Simulation summary

* (101)-oriented alpha-cristobalite SiO2 with 4.9 Q3 Si-OH surface sites per nm², band of the Si-O stretch of OH bonded to Si (mixed with the bend of OH bonded to Si; motion of the slab's own bonds; one mode per cell) at the reacting site before the step Hf-O-H* + Zr(NMe2)4 → Hf-O-Zr(NMe2)3* + HNMe2 (earlier: HfCl4 binds at O-H and loses Cl as HCl, then H2O replaces the grafted group's Cl with OH, releasing HCl (three times)), A_cell = 1.6 nm²: rev-vdW-DF2 (remark: not checked against measurements) IIR per cell (E ⊥ surface) 55 km/mol